Simulation summary

Formula, System, Method, Remark, Segregation energy E_seg relative to the slab centre (negative = favourable) [eV per Al]
"(10-10)-cut slab of B4 (wurtzite, P63mc) GaN with 6 cationic layers and vacuum on both sides", "2×1, bare, 1 Al for Ga per cell (33 Å²), dopants in the topmost cation layer", one-shot HSE06 on r2SCAN+rVV10 orbitals and geometries, the same calculation in r2SCAN+rVV10 missed its lab check, -0.078